Task: estimate the DFT (r2SCAN) result for a neutral Ni vacancy in La2NiN2 (space group I4/mmm) (25-atom cell).
Answer: avg. 1NN radial relaxation around the defect (+ outward, − inward) 0.188 Å and maximum host-atom displacement 0.188 Å

Q: What does DFT (r2SCAN) give for a neutral Sc vacancy in Sc4BiSb2 (space group I-42d) (28-atom cell)?
A: The avg. 1NN radial relaxation around the defect (+ outward, − inward) is -0.023 Å and the maximum host-atom displacement is 0.226 Å.

Task: estimate the DFT (r2SCAN) result for a neutral Yb-on-Hg antisite in YbHg (space group Pm-3m) (32-atom cell).
Answer: avg. 1NN radial relaxation around the defect (+ outward, − inward) 0.159 Å and maximum host-atom displacement 0.184 Å

Task: estimate the DFT (r2SCAN) result for a neutral P antisite on the Sb site in ordered InP0.6Sb0.4 (space group C2) (40-atom cell).
Answer: avg. 1NN radial relaxation around the defect (+ outward, − inward) -0.197 Å and maximum host-atom displacement 0.205 Å

Task: estimate the DFT (r2SCAN) result for a neutral Cu vacancy in Pd3CuZn2 (space group P4/mmm) (24-atom cell).
Answer: avg. 1NN radial relaxation around the defect (+ outward, − inward) -0.032 Å and maximum host-atom displacement 0.079 Å

Task: estimate the DFT (r2SCAN) result for a neutral Hf vacancy (site 3 of 3) in Hf3Zr2TaN6 (space group P3m1) (48-atom cell).
Answer: avg. 1NN radial relaxation around the defect (+ outward, − inward) 0.082 Å and maximum host-atom displacement 0.085 Å

Q: What does DFT (r2SCAN) give for a neutral W vacancy (site 3 of 6) in ordered Hf0.5Ti0.5W7 (space group Cmmm) (32-atom cell)?
A: The avg. 1NN radial relaxation around the defect (+ outward, − inward) is -0.052 Å and the maximum host-atom displacement is 0.139 Å.

Task: estimate the DFT (r2SCAN) result for a neutral P vacancy (site 1 of 3) in ordered GaP0.625Sb0.375 (space group R3) (32-atom cell).
Answer: avg. 1NN radial relaxation around the defect (+ outward, − inward) 0.003 Å and maximum host-atom displacement 0.961 Å